harmonic transition-state theory on RPBE//rev-vdW-DF2 predicts that cleavage of hydrogen from surface-bound SiH3Br, with SiH2Br and H both staying adsorbed, on Mo3Si(110) terminated by silicon (remark: it probably has a faster way to split) has a log10 k_fwd (s⁻¹) at 200 °C of 10.4, a log10 k_fwd (s⁻¹) at 300 °C of 10.9, a log10 k_fwd (s⁻¹) at 400 °C of 11.3 and a log₁₀ of the surface reaction probability per collision from the gas phase at 300 °C of 0.0.